{"compound": "CsScSeTe", "space_group": "Pmm2", "method": "GGA-PBEsol", "ΔHf [eV atom⁻¹]": -1.15}
{"compound": "NaOH", "space_group": "Pbcm", "experimental value": "NaOH (α, Cmcm): formation enthalpy -426.6 kJ/mol (298 K)", "method": "GGA-PBEsol", "ΔHf [eV atom⁻¹]": -1.37}
{"compound": "ordered Mo₀.₅W₀.₅Co₃", "space_group": "P6̄m2", "method": "GGA-PBEsol", "ΔHf [eV atom⁻¹]": -0.12}
{"compound": "α-MgSO₄", "experimental value": "formation enthalpy -1284.9 kJ/mol (298 K)", "method": "LDA", "remark": "doubtful: it includes the strain energy of another functional's geometry", "ΔHf [eV atom⁻¹]": -2.32}
{"compound": "K₃Mn₂CoF₉", "space_group": "P1̄", "method": "PBE+U", "ΔHf [eV atom⁻¹]": -2.89}
{"compound": "SrAg₂Zn₂", "space_group": "I4/mmm", "method": "GGA-PBEsol", "ΔHf [eV atom⁻¹]": -0.19}
{"compound": "Nb₂IrCo₅", "space_group": "Amm2", "method": "r²SCAN", "remark": "doubtful: it includes the strain energy of another functional's geometry", "ΔHf [eV atom⁻¹]": -0.08}
{"compound": "ordered W₀.₃₇₅Mo₀.₆₂₅N", "space_group": "P3m1", "method": "PET-OMat-S (machine-learned potential)", "ΔHf [eV atom⁻¹]": -0.42}